When the recoil ejection of MoCl from the surface of initially clean Mo(100) with 2.5 Cl atoms added per nm² (MoCl kicked as a unit along the outward surface normal, shared ligands included, bound by 9 Mo-Mo and 1 Cl-Mo bonds, Mo 2.12 Å below the topmost atom, 0.79 nm² supercell, T = 0 K, one 8.093 eV recoil trajectory) is calculated with r²SCAN molecular dynamics, the restoring force on the MoCl group at t = 15.98 fs is 3.91 eV/Å, the restoring force on the MoCl group at t = 33.83 fs is 3.00 eV/Å, the restoring force on the MoCl group at t = 54.13 fs is 2.25 eV/Å, the restoring force on the MoCl group at t = 77.26 fs is 1.75 eV/Å, the restoring force on the MoCl group at t = 102.59 fs is 1.43 eV/Å and the restoring force on the MoCl group at t = 137.41 fs is 1.06 eV/Å.